According to r²SCAN+rVV10, K₂CaUTe₄ (P2/m) has a band centre from the valence band top (filled shells, Te 5s) of -10.16 eV, an electrons per atom (filled shells, Te 5p) of 4.9 and a band centre from the valence band top (filled shells, Te 5p) of -1.73 eV. According to r²SCAN+rVV10, Rb₃CaGe₂Cl₉ (P3̄m1) has a band centre from the valence band top (filled shells, Cl 3p) of -3.11 eV. According to r²SCAN+rVV10, Ac₂SiBr₂ (P3̄m1) has a band centre from the valence band top (filled shells, Br 4p) of -4.02 eV. At the r2SCAN level, Cu₂CdGeTe₂S₂ (C2) shows a band centre from the valence band top (filled shells, S 3p) of -4.21 eV. At the r²SCAN+rVV10 level, RbLuTe₄ (P4/nbm) shows a band centre from the valence band top (filled shells, Te 5s) of -11.68 eV, an electrons per atom (filled shells, Te 5p) of 4.4 and a band centre from the valence band top (filled shells, Te 5p) of -3.23 eV. According to r²SCAN+U+rVV10, Rb₂GaTiBr₆ (P2₁/c) has a band centre from the valence band top (filled shells, Ti 3d) of -1.98 eV, an electrons per atom (filled shells, Br 4p) of 5.5 and a band centre from the valence band top (filled shells, Br 4p) of -2.32 eV. At the r²SCAN+rVV10 level, CuPt-ordered In2AsP (R3m) shows a band centre from the valence band top (filled shells, As 4p) of -2.50 eV, an electrons per atom (filled shells, P 3p) of 3.8 and a band centre from the valence band top (filled shells, P 3p) of -2.77 eV. At the r²SCAN+rVV10 level, Rb₂Mg₂InBr₇ (I4/mmm) shows a band centre from the valence band top (filled shells, Br 4p) of -1.49 eV.